DFT results

crystal	system	functional	result
gaseous Mn(OH)(Me-amd)⁺	quintet, cation of: (N,N'-dimethylacetamidinato)(hydroxo)manganese	ωB97X-D3(BJ)	Hirshfeld charge on the Mn atom 0.73 e; Hirshfeld charge on the hydroxo ligand -0.11 e; Hirshfeld charge on the N,N'-dimethylacetamidinato ligand 0.39 e; Hirshfeld spin population on the Mn atom 3.79; Hirshfeld spin population on the hydroxo ligand 0.12; Hirshfeld spin population on the N,N'-dimethylacetamidinato ligand 0.09
gaseous MnEt(CO)4	name: tetracarbonyl(ethyl)manganese	ωB97X-D3(BJ)	Hirshfeld charge on the Mn atom -0.02 e; Hirshfeld charge on the ethyl ligand 0.00 e; least positive Hirshfeld charge on one carbonyl ligand -0.04 e; most positive Hirshfeld charge on one carbonyl ligand 0.04 e